DFT results

Within PBEsol, a cubic FeSSe(001) slab (space group P213, #198) (11.0 Å film) is found to have an electron affinity of 4.54 eV.

Within LDA, a neutral Cl vacancy defect in tetragonal At2Cl2Cs2Pb (space group I4/mmm, #139) (35-atom cell) is found to have a computed widest gap near the Fermi level of 1.280 eV and a computed gap between filled and empty levels of 0.175 eV.

Hf substituting for Y in fergusonite YNbO4 (space group C2/c) (1 in 8) was studied in r²SCAN, where its net spin moment of the cell equals 1 μB and its largest spin moment on one atom equals 0.211 μB.

Within MVS, a tetragonal ordered Ta0.8Nb0.2Mo(101) slab (space group P4/mmm, #123) (9.4 Å film) is found to have a density of states within about 0.2 eV of the Fermi level of 0.797 states/eV per atom.

triclinic Bi2CN17 (space group P1, #1) (far pair) was studied in HSE06+D3(BJ), where its computed gap between filled and empty levels equals 1.377 eV, its net spin moment of the cell equals 2 μB and its largest spin moment on one atom equals 0.248 μB.

An In dopant on an Au site in tetragonal AuCa2Pd3Si4 (space group P-4m2, #115) (1 in 4) was studied in HSE06, where its substitution energy equals 0.76 eV.

monoclinic La6RuTe5 (space group C2/m, #12) was studied in PET-OMat-S (machine-learned potential), where its energy of formation equals -1.37 eV per atom.

Within PBEsol, a trigonal AsAuHLa(11-20) slab (space group P3m1, #156) (8.7 Å film) is found to have an ionization potential of 4.32 eV.

Within r²SCAN, trigonal CMgO3 (space group P321, #150) is found to have a lattice constant a of 4.619 Å and a lattice constant c of 7.643 Å.

Within BEEF-vdW, a hexagonal GaPd2Sc(11-20) slab (space group P63/mmc, #194) (10.6 Å film) (remark: doubtful: it includes the strain energy of another functional's geometry) is found to have a surface energy of 1.25 J/m².

hexagonal Au2InY (space group P63/mmc, #194) was studied in PBEsol, where its energy of formation equals -0.73 eV per atom.

Within AM05, a Cd dopant on an In site (next to 1 P and 3 Sb) in rhombohedral ordered In0.4Al0.6P0.6Sb0.4 (space group R3m, #160) (1 in 8) (remark: doubtful: it includes the strain energy of another functional's geometry) is found to have a substitution energy of -0.07 eV.